r2SCAN+rVV10 gives tetragonal Mo2CoNi (space group P4/mmm, tetragonal) a density of states within about 0.4 eV of the Fermi level of 0.728 states/eV per atom, a spin polarisation near the Fermi level of 16.42 % and a largest spin moment on one atom of 1.249 μB.
HSE06 gives a neutral Vac_{Ir} center (10-fold site) in monoclinic Y4Ir4Ga (space group C2/m, monoclinic) (supercell size: 27 atoms) a density of states within about 0.4 eV of the Fermi level of 0.457 states/eV per atom.